[PBE+D3(BJ)] Ga6As5Sb [R3], Si_{Ga} (site 3 of 4), 1 in every 12 substituted: theoretical E_LUMO − E_HOMO = 0.000 eV
[DFT-PBEsol] ordered Ta0.5Nb0.5P [Pc], Ta_{Nb}[0], calculated in a cell of 32 atoms: theoretical E_LUMO − E_HOMO = 0.000 eV